{"formula": "an O vacancy near the interface of Al2O3 on As-terminated In0.5Ga0.5As(001)", "case": "5.2 Å into the amorphous Al2O3 from interface 1, the upper As-terminated (001) face of In0.5Ga0.5As against Al2O3, at a site bonded to 3 Al", "xc": "hybrid DFT (HSE06)", "remark": "one site in one model; one charge is only metastable; the glass itself may hold the carrier; not converged with the cell's size; a lower structure may be missing; this method missed its lab check", "E_t − E_v (+2/+1), In0.5Ga0.5As [eV]": 1.03, "CTL (+2/+1) depth below the In0.5Ga0.5As CBM [eV]": -0.51, "+2/+1 CTL referenced to the VBM of amorphous Al2O3 [eV]": 4.89, "thermodynamic transition level (+2/+1), energy below the conduction band minimum of amorphous Al2O3 [eV]": 0.54, "E_t − E_v (+2/0), In0.5Ga0.5As [eV]": 0.92, "CTL (+2/0) depth below the In0.5Ga0.5As CBM [eV]": -0.40}